formula; symmetry; theory; remark; result
RbLiGeF₆; #149; PBEsol; without LO-TO splitting; highest-frequency Γ mode without LO–TO splitting 584 cm-1
ZrGe; F-43m; LAK; doubtful: it includes the strain energy of another functional's geometry; structural energy difference relative to the Pnma form 974.2 meV/atom
Ti₅Cu₃; #123; r2SCAN; -; "mean density of states in a window of roughly ±0.2 eV centred on E_F 0.795 states/eV per atom; modulus of rigidity (Hill average) 50.12 GPa; polycrystalline Young's modulus (Hill) 133.8 GPa; elastic stiffness c11 197.3 GPa; elastic stiffness c12 80.34 GPa; elastic stiffness c13 124.6 GPa"
GeC (germanium carbide); #156; r²SCAN+rVV10; -; V/N 12.7 A^3/atom